First-principles data

DFT-HSE06 gives a regular Si-Si bond with added H near the SiO2/Si(001) interface (model 3) (1.6 angstroms inside the silicon from interface 1) (remark: one site in one model; the passivant doesn't stay bonded at the defect; the defect moves or rebonds away from this site; not checked against measurements) a binding energy with respect to the hydrogen interstitial 8.3 Å deep in the silicon (positive when bound) for a Fermi level in the middle of the silicon band gap of 0.94 eV and a binding energy relative to interstitial H at a depth of 8.3 Å in the Si (positive if bound) with the Fermi level at the Si conduction band minimum of 0.87 eV.